Computed values

Within BLYP, cesium rhodium sulfide (CsRhS$_{2}$) in R-3m is found to have a hole effective mass m$_{h}$* harmonically averaged over directions of 1.058 m0.
yttrium scandium indium selenide (YSc$_{2}$In$_{3}$Se$_{6}$) in C2/m was studied in r2SCAN, where its hole effective mass m$_{h}$* harmonically averaged over directions equals 0.217 m0.
francium gold selenide (FrAuSe) in Cmcm was studied in PBEsol, where its hole effective mass m$_{h}$* harmonically averaged over directions equals 0.251 m0, its Hill shear modulus equals 4.43 GPa, its E$_{VRH}$ equals 12.04 GPa, its Poisson's ratio (Voigt–Reuss–Hill average) equals 0.358 and its polycrystalline longitudinal sound velocity equals 1.705 km s⁻¹.
Within PBEsol, NaSr2InI5Br in P1 is found to have a hole effective mass m$_{h}$* harmonically averaged over directions of 3.536 m0, a Hill shear modulus of 4.15 GPa, an E$_{VRH}$ of 11.47 GPa, a maximum zone-centre vibrational frequency of the computational cell of 143.0 cm^-1, an energy relative to the composition-weighted average of NaSr$_{2}$InBr$_{6}$ and NaSr$_{2}$InI$_{6}$ in their R3 forms of 0.863 meV/atom and a Poisson's ratio (Voigt–Reuss–Hill average) of 0.381.
ordered Sc$_{0.5}$In$_{0.5}$N in I4$_{1}$/amd was studied in MGGAC, where its hole effective mass m$_{h}$* harmonically averaged over directions equals 0.583 m0.
Al2Ga3P3Se3 in Pm was studied in r2SCAN, where its hole effective mass m$_{h}$* harmonically averaged over directions equals 0.737 m0, its maximum zone-centre vibrational frequency of the computational cell equals 446.2 cm^-1 and its energy relative to the composition-weighted average of Ga$_{5}$P$_{3}$Se$_{3}$ and Al$_{5}$P$_{3}$Se$_{3}$ in their Pmm2 forms equals -3.558 meV/atom.
Within AK13, ordered Ba$_{0.875}$Sr$_{0.125}$O in P-6m2 is found to have a hole effective mass m$_{h}$* harmonically averaged over directions of 1.101 m0.
Within r2SCAN, the Li-V-Co-Al compound LiVCoAl in F-43m is found to have a hole effective mass m$_{h}$* harmonically averaged over directions of 0.433 m0.